We ran PBEsol on Rh(110) surface and found that its Ed − EF (outermost-layer Rh atoms) is -1.75 eV.